First-principles data

## RbNaPb2O3 (space group R32, no. 155)
DFT-HSE06 results
ΔH_f: -1.20 eV per atom

## ThIrGe (space group P-62m, no. 189)
DFT-r2SCAN results
ΔH_f: -0.97 eV per atom

## Ba2Pd3Pt (space group R-3m, no. 166)
DFT-r2SCAN results
ΔH_f: -0.71 eV per atom

## Ta4MoC5 (space group I4/m)
DFT-r2SCAN results
ΔH_f: -0.53 eV per atom

## Hg4SiSe6 (space group Cc, no. 9)
r²SCAN+rVV10 results
ΔH_f: -0.32 eV per atom

## CaCl2 (space group I-42d, no. 122)
DFT-HSE06 results
ΔH_f: -2.38 eV per atom
experiment: CaCl2 (Pnnm): formation enthalpy = -795 kJ/mol, or -2.747 eV/atom (298.15 K)

## MoPt2 (space group Immm, no. 71)
DFT-r2SCAN results
ΔH_f: -0.39 eV per atom

## ZrAuGa (space group P-6m2, no. 187)
DFT-r2SCAN results
ΔH_f: -0.68 eV per atom